{"compound": "InAlSb2", "space_group": "P-4m2", "method": "PBE", "remark": "doubtful: it includes the strain energy of another functional's geometry", "energy relative to the F-43m structure [meV/atom]": -5.91}
{"compound": "CsCl-type InBi", "method": "LDA", "remark": "doubtful: it includes the strain energy of another functional's geometry", "energy relative to the F-43m structure [meV/atom]": 2.62}